Mo at the Ir(111)/TiN(111) coincidence interface with Ti-terminated TiN (one solute atom per 1.02 nm², with TiN strained 0.8% and 0.8% to fit a 16:13 surface-cell match at 13.9° rotation) was studied in RPBE (remark: not checked against measurements; an idealized interface, with no sites tried inside the TiN), where its min E_seg vs. substitutional solute in bulk Ir (E_seg < 0: segregation favored) equals 0.18 eV. Ir (fcc) sigma-9 (221)[1-10] symmetric tilt boundary containing Ti (Ir substitutional site, 3.7 Å off the boundary plane, 1 solute/0.89 nm²) was studied in r²SCAN (remark: this method missed its lab check), where its segregation energy relative to a substitutional site in bulk Ir (negative = favorable segregation) equals -0.23 eV. the W impurity at a coherent Ir(111)–Ru(0001) interface (on the Ir site 3.3 Å from the interface, 1 solute atom per 0.77 nm², 1:1 surface cell match, 0° rotation, Ru strained by 0.5% and 0.5%) was studied in r²SCAN (remark: not checked against measurements; an idealized interface, with no sites tried inside the Ru), where its segregation energy relative to a substitutional site in bulk Ir (negative = favorable segregation) equals 0.18 eV.